Calculated properties

crystal, symmetry, case, theory, remark, result
In5NP2As2, R3m, -, PBE, -, volume 25.5 Å³/atom
Cd3GaN, "Pm-3m, No. 221", -, PBEsol, -, formation energy 0.49 eV/atom
TiTaSi2, "Pmmm, No. 47", -, PET-MAD-S 1.6 (machine-learned potential), without LO-TO splitting, highest zone-center phonon 408 cm-1
In4P3As, "R3m, No. 160", +2% equibiaxial strain in (0001), PET-OMAD-S (machine-learned potential), -, "energy relative to the unstrained cell 8.051 meV/atom; mean in-plane stress, positive in tension 2.417 GPa"
TiZrC2, "P4/mmm, No. 123", -, rev-vdW-DF2, -, volume 11.7 Å³/atom
ScAlN2, P4/mmm, -2% biaxial strain in the (110) plane, r2SCANh, -, calculated band gap 1.76 eV
Ag3Al, I4/mmm, -, SevenNet-l3i5 (machine-learned potential), -, volume 17.3 Å³/atom
PtNiGeSi, "P21, No. 4", "ε_[100] = -2.25%, uniaxial", PBEsol, -, density of states within about 0.2 eV of the Fermi level 0.444 states/eV per atom
GaAlS3, "Cc, No. 9", -0.75% equibiaxial strain in (001), PBE+D3(BJ), -, calculated band gap 2.28 eV
SnSi3C2Ge2, "Amm2, No. 38", -, PBEsol, -, formation energy 0.37 eV/atom
Ru3Ir2Co, P-3m1, -, r2SCAN, doubtful: it includes the strain energy of another functional's geometry, formation energy 0.09 eV/atom
TaNbN2, "Pmm2, No. 25", -, optB88-vdW, -, density of states within about 0.2 eV of the Fermi level 0.079 states/eV per atom
LaBiAl2O6, R32, -, PBE, -, electron effective mass 0.31 m_e
TaMoSe3Te, "P3m1, No. 156", "ε_[1-100] = -1%, uniaxial", rev-vdW-DF2, -, volume 22.4 Å³/atom
SbAlSe2Te, "R3m, No. 160", -, LDA, doubtful: it includes the strain energy of another functional's geometry, formation energy -0.38 eV/atom
MnCrC2, Amm2, -, PBEsol, -, density of states within about 0.2 eV of the Fermi level 0.470 states/eV per atom; mean Fermi velocity 3.659 10⁵ m/s